First-principles data

An O atom (bonded to 2 In and 2 Zn at 1.88 to 2.28 Å) in a-InGaZnO₄ at a low density of 4.75 g/cm³ (quenched structure 6, no defects) was studied in LAK on r2SCAN geometries (remark: such values missed their lab check; a learned potential made the glass), where its quadrupole coupling C_Q of ¹⁷O equals 2.10 MHz.
Within LAK on r2SCAN geometries, an O atom (bonded to 3 In and 1 Zn; to 2 In and 2 Zn without the defect; 3.70 Å from the defect) at interstitial H (charge -1; as a hydroxyl; nearest metals Zn at 2.5 Å, Zn at 2.5 Å, Zn at 2.7 Å, In at 2.9 Å and Zn at 3.1 Å) in amorphous In-Zn-O with In:Zn = 1:2 (remark: such values missed their lab check; a learned potential made the glass; it may ionize in a larger cell; metals trap two of the electrons, and in HSE06 such forms are almost never as stable as charge +1; includes a lasting rearrangement of the glass) is found to have a quadrupole coupling C_Q of ¹⁷O of 5.51 MHz.
Within r²SCAN, an O atom (bonded to 2 In and 1 Zn; 3.01 Å from the defect) at interstitial H (charge +1; as a hydroxyl; nearest metals Zn at 2.5 Å, Zn at 2.7 Å, Zn at 2.8 Å, In at 2.9 Å and Ga at 3.6 Å) in non-crystalline In–Ga–Zn oxide with [In]:[Ga]:[Zn] = 4:2:3 (remark: such values missed their lab check; a learned potential made the glass) is found to have a quadrupole coupling C_Q of ¹⁷O of 6.00 MHz and a field-gradient asymmetry η of 0.49.
An O atom (bonded to 3 In and 1 Ga; 2.96 Å from the defect) at interstitial H (charge -1; as H on metal; nearest metals Ga at 1.6 Å, Ga at 2.4 Å, Zn at 2.5 Å, Zn at 3.0 Å and In at 3.5 Å) in non-crystalline In–Ga–Zn oxide with [In]:[Ga]:[Zn] = 2:2:1 was studied in LAK on r2SCAN geometries (remark: such values missed their lab check; a learned potential made the glass; usually not the lowest form at this charge; includes a lasting rearrangement of the glass), where its quadrupole coupling C_Q of ¹⁷O equals 2.06 MHz.
Within r²SCAN, an O atom (bonded to 1 In, 1 Ga and 2 Zn; 2.97 Å from the defect) at an O vacancy (charge 0; the missing O was bonded to 1 Ga and 3 Zn; nearest metals Zn at 1.4 Å, Ga at 1.6 Å, Zn at 2.0 Å, Zn at 2.0 Å and Ga at 3.1 Å) in non-crystalline In–Ga–Zn oxide with [In]:[Ga]:[Zn] = 1:3:2 (remark: such values missed their lab check; a learned potential made the glass) is found to have a quadrupole coupling C_Q of ¹⁷O of -2.86 MHz and a field-gradient asymmetry η of 0.18.
Within r²SCAN, an O atom (bonded to 2 Ga and 1 Zn at 1.82 to 2.04 Å) in amorphous Ga-Zn-O with Ga:Zn = 1:1 (quenched structure 1, no defects) (remark: such values missed their lab check; a learned potential made the glass) is found to have a quadrupole coupling C_Q of ¹⁷O of 5.71 MHz and a field-gradient asymmetry η of 0.67.
Within r²SCAN, an O atom (bonded to 3 Ga at 1.84 to 1.90 Å) in Ga₂O₃ in the amorphous phase (quenched structure 3, no defects) (remark: such values missed their lab check; a learned potential made the glass) is found to have a quadrupole coupling C_Q of ¹⁷O of 5.29 MHz and a field-gradient asymmetry η of 0.54.
Within r²SCAN, an O atom (bonded to 4 In; 2.94 Å from the defect) at interstitial H (charge -1; as H on metal; nearest metals In at 1.9 Å, In at 1.9 Å, In at 2.7 Å, In at 2.7 Å and In at 3.4 Å) in In₂O₃ in the amorphous phase (remark: such values missed their lab check; a learned potential made the glass; usually not the lowest form at this charge; includes a lasting rearrangement of the glass; the sign means little, as η is near 1) is found to have a quadrupole coupling C_Q of ¹⁷O of 1.72 MHz and a field-gradient asymmetry η of 0.98.